{"formula": "cleavage of hydrogen from surface-bound CH3OH, with CH3O and H both staying adsorbed, on tetragonal MoSi2(112) terminated by silicon", "xc": "harmonic transition-state theory on optB88-vdW//rev-vdW-DF2", "remark": "the same calculation in rev-vdW-DF2 missed its lab check on barriers", "log10 of the forward rate constant in s⁻¹ at 200 °C": 10.0, "log10 of the forward rate constant in s⁻¹ at 300 °C": 10.5, "log10 of the forward rate constant in s⁻¹ at 400 °C": 10.8, "log10(k_rev/s⁻¹) at 300 °C, per site at unit coverages": -2.7, "log10 of the reaction probability per gas-surface collision at 300 °C": -0.3}
{"formula": "monoclinic As2Te3", "case": "C-for-As substitution (C(As)), on the 4i site with 3 Te neighbours at a mean 2.67 Å", "xc": "DD-RSH-CAM", "remark": "a lower state may be missing; spin-orbit coupling matters here, and is left out; this method missed its lab check", "E(1+/0) - E_VBM [eV]": 0.36, "E_CBM - E(1+/0) [eV]": 0.24}
{"formula": "monoclinic ZrO2", "case": "Cu interstitial migration, path: the lowest for long-range travel, charge +2", "xc": "HSE", "remark": "a rival form or path lies close; the supercell may bias an open shell's anisotropy; not checked against measurements", "biaxial strain sensitivity of the activation energy for migration, (001) plane, tension positive [meV/%]": -90, "strain derivative of the migration barrier for uniaxial stress along [100] (tensile strain positive) [meV/%]": 33}
{"formula": "amorphous indium gallium zinc oxide with an atomic ratio of In:Ga:Zn = 2:3:1", "case": "Ga atom (neighbours O at 1.85, 1.86 and 1.86 Å; H at 1.61 Å; nearest metal Ga at 3.08 Å; 1.61 Å from the defect) at an O vacancy holding one H (charge +1; as H on metal; the missing O was bonded to 1 In, 2 Ga and 1 Zn; nearest metals Ga at 2.0 Å, Ga at 2.2 Å, Zn at 2.2 Å, In at 2.6 Å and Ga at 2.9 Å)", "xc": "LAK ΔSCF on r²SCAN geometries", "remark": "not checked against measurements; a learned potential made the glass; includes a lasting rearrangement of the glass; without the cell's charged background, about 0.2 eV higher per unit of positive charge", "Ga 2p core-level shift (CLS) from the mean Ga binding energy in the pristine film [eV]": 0.13}
{"formula": "SiH4 on the (110) surface of molybdenum precovered with 5.3 chlorine atoms per nm²", "case": "1.12 nm² cell", "xc": "rev-vdW-DF2", "remark": "this method missed its lab check on clean surfaces; the layer rearranges into a higher form than its reference, and a lower one may exist; it may split as it lands", "binding energy to the surface (negative if bound) [eV]": -1.66}
{"formula": "superlattice of alternating rutile TiO2 and SnO2 layers in the (001) orientation", "case": "7 and 1 cation planes in turn, stress-free, space group Pmna, the ideal rutile cell's axes a ≤ b", "xc": "LDA", "remark": "the same calculation in PBEsol on the r2SCAN+rVV10 structure missed its lab check", "a-axis high-frequency permittivity ε_∞": 6.89, "high-frequency dielectric constant along b": 6.89, "optical permittivity ε_∞ along c": 8.05}
{"formula": "product adduct of CH3NHCH2 and Si(OH)(OSiH3)3 resulting from the gas-phase reaction between HN(CH3)2 and Si(O)(OSiH3)3", "case": "doublet; second reactant: a molecular model of a non-bridging oxygen, which is an Si-O radical; surface modeled: silica", "xc": "PBE0-D3(BJ)//ωB97X-D3(BJ)", "remark": "not checked against measurements", "relative enthalpy ΔH at 298 K (isolated reactants taken as zero) [kJ/mol]": -163.4}
{"formula": "InAl7N8", "sg": "Cm", "case": "interstitial Na, an ordered alloy", "xc": "DD-RSH-CAM", "minimum Na–N interatomic distance in charge state +1 [Å]": 2.10}
{"formula": "CH3NH on Cu(111)", "xc": "RPBE//rev-vdW-DF2", "remark": "the same calculation in rev-vdW-DF2 missed its lab check", "ΔE_form with CH4, NH3 and H2 gases as the energy reference [eV]": 1.83}
{"formula": "gas-phase dissociative electron attachment e⁻ + InHMeCl → InHCl⁻ + CH3", "xc": "B2GP-PLYP-D3(BJ)//ωB97X-D3(BJ)", "remark": "not checked against measurements", "0 K thermochemical limit for the reaction [eV]": 0.46}
{"formula": "diamond (C)", "case": "complex formed by a substitutional N atom and a substitutional B atom (N(C)–B(C)), in its lowest form at each charge", "xc": "DD-r²SCAN", "E(0/1-) - E_VBM [eV]": 4.85, "pressure derivative of the (0/-1) level position above the valence-band maximum [meV/GPa]": 13, "pressure coefficient of the (0/-1) transition level relative to the conduction band, as depth below the CBM [meV/GPa]": -7}
{"formula": "sinoite (Si2N2O)", "case": "complex formed by a N vacancy and a F-for-O substitution (V(N)–F(O)), in its lowest form at each charge", "xc": "DD-r²SCAN", "remark": "not checked against measurements", "E(1-/2-) - E_VBM [eV]": 6.02, "pressure derivative of the (-1/-2) level position above the valence-band maximum [meV/GPa]": 27, "pressure coefficient of the (-1/-2) transition level relative to the conduction band, as depth below the CBM [meV/GPa]": 36}
{"formula": "amorphous SiO2 with 2.1 OSiMe3 and 2.1 OH per nm²", "case": "surface Si atom (bonded to O and 2 C, and to O of the adsorbate; 1.3 Å below the adsorbate-free surface's top heavy atom) beside reacted acetic acid (turned into C3H7O2 (with CH3 from the slab, on Si)), coverage 0.69 per nm²", "xc": "r²SCAN on r²SCAN+rVV10 geometries", "remark": "one small patch, and a learned potential made the glass; the surface is metastable, as it has a lower form; other products may be lower", "ground-state Bader charge of Si [e]": 3.01, "atoms-in-molecules (AIM) charge on Si with the core vacancy present and its charge counted [e]": 2.59}
{"formula": "bare cubic TaN(100), distorted", "xc": "PBEsol on r²SCAN+rVV10 geometries", "remark": "the thin slab distorts; the surface is metastable, as it has a lower form", "work function [eV]": 3.49}
{"formula": "the reaction SiF2N(CH3)2* → SiFN(CH3)2* + F* on Ni/Si-terminated NiSi(111)", "xc": "RPBE//rev-vdW-DF2", "remark": "no saddle, as the path falls straight to the products", "energy barrier of the proposed pathway from the adsorbed reactant [eV]": 0.54}
{"formula": "reaction Ir(EtCp)(chd)* + H* → Ir(chd)* + EtCpH* on Ir(111)", "case": "EtCpH: 1-ethylcyclopentadiene, chd: 1,3-cyclohexadiene", "xc": "RPBE//rev-vdW-DF2", "remark": "this method puts whole depositions too far uphill", "reaction energy relative to isolated adsorbed species, without coadsorbate interactions [eV]": -1.89}